We ran r²SCAN on PtNi3Ge4 (Pm) and found that its mean distance from Ni to its 10 nearest neighbours is 2.598 Å.